Calculated properties

When the Ga primary knock-on atom (PKA) in gallium antimonide (F-43m) (E_PKA = 14.3 eV, single run, coordination 4 Sb, 144-atom box, 0 K, recoil angle ≈3° to [111] and 3° to a PKA-to-neighbor bond vector, impact parameter b = 0.1 Å for Sb 2.6 Å ahead) is calculated with r2SCAN molecular dynamics (remark: the pseudopotentials are a few % off in the closest collision), the distance between the recoiling atom and its original site 58.69 fs into the recoil is 0.45 Å, the distance between the recoiling atom and its original site 86.17 fs into the recoil is 0.36 Å, the distance between the recoiling atom and its original site 134.44 fs into the recoil is 1.19 Å, the distance between the recoiling atom and its original site 193.45 fs into the recoil is 2.18 Å, the distance between the recoiling atom and its original site 290.95 fs into the recoil is 2.34 Å and the distance between the recoiling atom and its original site 434.54 fs into the recoil is 0.14 Å.

We ran r2SCAN molecular dynamics on a recoiling Si atom in Si2N2O (sinoite structure, axes c < b < a, bonded to 3 N and 1 O, 200-atom cell at 0 K, kicked along [0.4 -1 0.14], 32° from pointing at a bonded neighbour, on a line that passes 0.5 Å from the Si atom 3.0 Å ahead, one trajectory after a recoil of 56.3 eV) and found that its distance between the recoiling atom and its original site 3.44 fs into the recoil is 0.65 Å, its distance between the recoiling atom and its original site 5.24 fs into the recoil is 0.95 Å, its distance between the recoiling atom and its original site 7.24 fs into the recoil is 1.23 Å, its distance between the recoiling atom and its original site 11.14 fs into the recoil is 1.70 Å, its distance between the recoiling atom and its original site 17.09 fs into the recoil is 2.11 Å and its distance between the recoiling atom and its original site 24.18 fs into the recoil is 2.19 Å.

When a recoiling C atom in SiC (P63mc) (4H polytype, on one of the polytype's inequivalent sites, bonded to 4 Si, 192-atom cell at 0 K, kicked along [-1 0.52 0.48 0.73], 45° from pointing at a bonded neighbour, on a line that passes 0.9 Å from the Si atom 4.3 Å ahead, one trajectory after a recoil of 27.1 eV) is calculated with r2SCAN molecular dynamics, the distance between the recoiling atom and its original site 23.77 fs into the recoil is 3.17 Å, the distance between the recoiling atom and its original site 35.57 fs into the recoil is 3.76 Å, the distance between the recoiling atom and its original site 53.82 fs into the recoil is 4.31 Å, the distance between the recoiling atom and its original site 81.29 fs into the recoil is 4.20 Å, the distance between the recoiling atom and its original site 121.29 fs into the recoil is 4.23 Å and the distance between the recoiling atom and its original site 182.94 fs into the recoil is 4.16 Å.

We ran r2SCAN molecular dynamics on the N primary knock-on atom (PKA) in gallium nitride (P6_3mc) (hexagonal wurtzite lattice, struck atom bound to 4 gallium atoms, cell of 192 atoms at 0 K, knocked towards one of them at roughly 3° to the bond line, 3° from heading straight for a bonded atom and 71° from the hexagonal axis, initial line of flight missing the gallium atom 1.9 Å ahead by 0.1 Å, a single recoil of 29.7 eV) and found that its distance between the recoiling atom and its original site 25.94 fs into the recoil is 1.63 Å, its distance between the recoiling atom and its original site 39 fs into the recoil is 2.57 Å, its distance between the recoiling atom and its original site 58.17 fs into the recoil is 3.32 Å, its distance between the recoiling atom and its original site 88.88 fs into the recoil is 4.27 Å, its distance between the recoiling atom and its original site 132.32 fs into the recoil is 4.23 Å and its distance between the recoiling atom and its original site 195.67 fs into the recoil is 4.48 Å.

We ran r2SCAN molecular dynamics on the Sb primary knock-on atom (PKA) in antimony(III) telluride (tetradymite structure, 6-fold coordinated by Te, 140-atom supercell at 0 K, r2SCAN+rVV10 lattice constants, recoil ~3° from [11-20] and 43° from a bond direction, impact parameter 0.2 Å with the Sb atom 4.3 Å ahead, single trajectory at 7.57 eV recoil energy) and found that its distance between the recoiling atom and its original site 79.7 fs into the recoil is 1.80 Å, its distance between the recoiling atom and its original site 115.28 fs into the recoil is 1.99 Å, its distance between the recoiling atom and its original site 175.28 fs into the recoil is 2.20 Å, its distance between the recoiling atom and its original site 257.78 fs into the recoil is 2.42 Å, its distance between the recoiling atom and its original site 385.28 fs into the recoil is 2.34 Å and its distance between the recoiling atom and its original site 572.78 fs into the recoil is 2.60 Å.

We ran r2SCAN molecular dynamics on the N primary knock-on atom (PKA) in boron nitride (hexagonal BN structure, bonded to 3 B, 192-atom cell at 0 K, at r2SCAN+rVV10's lattice, kicked about 3° off [-1010], 3° from pointing at a bonded neighbour, on a line that passes 0.1 Å from the B atom 1.4 Å ahead, one trajectory after a recoil of 88.7 eV) and found that its distance between the recoiling atom and its original site 25.74 fs into the recoil is 0.83 Å, its distance between the recoiling atom and its original site 38.83 fs into the recoil is 1.45 Å, its distance between the recoiling atom and its original site 58.23 fs into the recoil is 1.52 Å, its distance between the recoiling atom and its original site 86.62 fs into the recoil is 0.87 Å, its distance between the recoiling atom and its original site 129.82 fs into the recoil is 0.31 Å and its distance between the recoiling atom and its original site 194.93 fs into the recoil is 0.36 Å.

When a recoiling O atom in InGaZnO4 (layered, Ga/Zn-ordered structure, axes b < a < c, bonded to 2 Ga and 2 Zn, 182-atom cell at 0 K, kicked along [0.73 1 0.09], 38° from pointing at a bonded neighbour, on a line that passes 0.5 Å from the O atom 3.2 Å ahead, one trajectory after a recoil of 15.7 eV) is calculated with r2SCAN molecular dynamics (remark: may be off, as a trajectory didn't conserve energy well), the distance between the recoiling atom and its original site 313.27 fs into the recoil is 2.69 Å and the distance between the recoiling atom and its original site 470.76 fs into the recoil is 2.83 Å.

We ran r2SCAN molecular dynamics on the O primary knock-on atom (PKA) in hafnia (baddeleyite-type monoclinic cell, a < b < c, β = 99°, recoil atom bonded to 3 Hf, 192-atom supercell at 0 K, PKA direction [0.28 -0.91 -1], 45° off the direction to a bonded neighbour, impact parameter 0.3 Å to the O atom 2.5 Å ahead, single trajectory, PKA energy 39.1 eV) (remark: the pseudopotentials are a few % off in the closest collision) and found that its distance between the recoiling atom and its original site 27.53 fs into the recoil is 2.39 Å, its distance between the recoiling atom and its original site 41.39 fs into the recoil is 2.62 Å, its distance between the recoiling atom and its original site 61.7 fs into the recoil is 2.57 Å, its distance between the recoiling atom and its original site 92.96 fs into the recoil is 1.63 Å, its distance between the recoiling atom and its original site 140.1 fs into the recoil is 0.31 Å and its distance between the recoiling atom and its original site 209.31 fs into the recoil is 0.14 Å.